Computed values

monoclinic Gd2Re3Al2B4 (C2/c) by PBE+U → formation energy from the elements -0.07 eV/atom
trigonal Mg5HgSe5Te (P3m1) by WC (remark: doubtful: it includes the strain energy of another functional's geometry) → formation energy from the elements -0.98 eV/atom
monoclinic KH2PO3Te (Cm) by MACE-MPA-0 (machine-learned potential) → formation energy from the elements -1.50 eV/atom
monoclinic Si3N2P2 (P21/m) by r²SCAN+rVV10 (remark: doubtful: it includes the strain energy of another functional's geometry) → formation energy from the elements -0.47 eV/atom
tetragonal HfSnN2F2 (P-4m2) by rVV10 → formation energy from the elements -1.73 eV/atom
ScCd3C (Pm-3m) by PBE → formation energy from the elements 0.73 eV/atom
MgSnN2 (R3m) by PBEsol → formation energy from the elements -0.33 eV/atom
hexagonal Al3CuS3Te2 (P-62m) by PBE → formation energy from the elements -0.42 eV/atom
trigonal ordered In0.5Ga0.5As (P3m1) by PBE → formation energy from the elements -0.26 eV/atom
monoclinic CoPdSi2 (P21) by PBE (remark: doubtful: it includes the strain energy of another functional's geometry) → formation energy from the elements -0.32 eV/atom
tetragonal Sn5Cd3O8 (P4mm) by r2SCAN (remark: doubtful: it includes the strain energy of another functional's geometry) → formation energy from the elements -1.16 eV/atom
cubic Ba8EuB6N12 (Pm-3m) by PBE+U → formation energy from the elements -1.22 eV/atom
K2NiO2 (I4/mmm) by LAK (remark: doubtful: it includes the strain energy of another functional's geometry) → formation energy from the elements -1.47 eV/atom
trigonal MgGe2ZnO4 (P3m1) by PBE → formation energy from the elements -1.37 eV/atom
tetragonal Ni2Ga2N (P4/mmm) by SevenNet-0 (machine-learned potential) → formation energy from the elements 0.05 eV/atom
tetragonal Na2Ag2SeTe (P4mm) by revPBE (remark: doubtful: it includes the strain energy of another functional's geometry) → formation energy from the elements -0.51 eV/atom